{"formula": "rhombohedral Tl2MgHfO6", "sg": "R3, No. 146", "xc": "r²SCAN", "nearest neighbours (Hf–O) [Å]": 2.05, "nearest neighbours (Mg–O) [Å]": 2.09, "nearest neighbours (Tl–O) [Å]": 2.17}
{"formula": "tetragonal Er5Tl3", "sg": "I4/mcm, No. 140", "xc": "r²SCAN", "electrons outside the atoms per formula unit": 0.16}
{"formula": "tetragonal ScNi9Sn2", "sg": "P4/mmm, No. 123", "xc": "r²SCAN", "computed band gap [eV]": 0.00}
{"formula": "La5Co2Ag2", "sg": "Cmce", "xc": "r²SCAN", "energy of formation [eV/atom]": -0.04}
{"formula": "tetragonal Sr2ScPt4Zn3", "sg": "P-4m2, No. 115", "xc": "r²SCAN", "width of hyperbolic range [eV]": 0.00, "mean interband ε2 from 800 to 2500 nm": 33}
{"formula": "Nb2O3F3", "sg": "R-3m", "xc": "r²SCAN", "absorption of a small sphere in water (400 to 700 nm) [μm²/μm³]": 3.3, "absorption of a small sphere in water (700 to 1350 nm) [μm²/μm³]": 43}
{"formula": "orthorhombic Rb2LiTlTe2", "sg": "Ibam, No. 72", "xc": "r2SCAN+rVV10", "quadrupole coupling size (Li) [MHz]": 0.034, "highest NQR line (Li) [MHz]": 0.018, "field gradient Vzz (Tl) [×10²¹ V/m²]": -7.06, "field gradient's asymmetry (Tl)": 0.26, "field gradient Vzz (Te) [×10²¹ V/m²]": 4.87, "field gradient's asymmetry (Te)": 0.32}
{"formula": "Pt2CuAu8", "sg": "C2/m", "xc": "r²SCAN", "electrons per atom (filled shells, Pt 5d)": 9.2, "band centre from the Fermi level (filled shells, Pt 5d) [eV]": -2.57, "electrons per atom (filled shells, Cu 3d)": 9.8, "band centre from the Fermi level (filled shells, Cu 3d) [eV]": -2.27, "electrons per atom (filled shells, Au 5d)": 9.7, "band centre from the Fermi level (filled shells, Au 5d) [eV]": -4.40}
{"formula": "tetragonal Li3Au4Al", "sg": "I4/mmm, No. 139", "xc": "r²SCAN", "interband ε2 (3 eV)": 5.0, "interband ε2 (5 eV)": 3.1}
{"formula": "monoclinic ordered Mg0.5Cd0.5S", "sg": "C2/m, No. 12", "xc": "r²SCAN", "energy of formation [eV/atom]": -1.18}
{"formula": "Ca2HfTiP4", "sg": "P2/m", "xc": "r²SCAN", "nearest neighbours (Ti–P) [Å]": 2.57, "nearest neighbours (Hf–P) [Å]": 2.63, "nearest neighbours (Ca–P) [Å]": 2.83}
{"formula": "orthorhombic Nb14RhGa", "sg": "Cmmm, No. 65", "xc": "r²SCAN", "interband ε2 (0.5 eV)": 157, "interband ε2 (0.75 eV)": 87, "interband ε2 (1 eV)": 57, "interband ε2 (1.25 eV)": 43, "interband ε2 (1.5 eV)": 35, "interband ε2 (2 eV)": 25}
{"formula": "monoclinic Rb3Ce2TmS6", "sg": "C2/m, No. 12", "xc": "r2SCAN+rVV10 shifted to the HSE06 gap", "refractive index at long wavelengths": 2.00, "electronic permittivity": 3.99, "refractive index at 589 nm": 2.05, "birefringence at long wavelengths": 0.083, "birefringence at 589 nm": 0.097, "Abbe number": 25}
{"formula": "GaSbS", "sg": "Cmc21", "xc": "r2SCAN+rVV10", "remark": "elastically unstable", "elastic constant (C44) [GPa]": 1.1, "elastic constant (C55) [GPa]": 21.7, "elastic constant (C66) [GPa]": -4.7}
{"formula": "monoclinic C11H15N3O6S", "sg": "P2_1, No. 4", "xc": "r2SCAN+rVV10", "mean Bader charge (C) [e]": 0.56, "mean Bader charge (H) [e]": 0.17, "mean Bader charge (O) [e]": -1.25, "mean Bader charge (N) [e]": -1.24, "mean Bader charge (S) [e]": 2.59}
{"formula": "Sr4InSnN2", "sg": "Amm2", "xc": "r2SCAN+rVV10", "interband ε2 (0.5 eV)": 29, "interband ε2 (0.75 eV)": 12, "interband ε2 (1 eV)": 10, "interband ε2 (1.25 eV)": 7.9, "interband ε2 (1.5 eV)": 6.6, "interband ε2 (2 eV)": 7.1}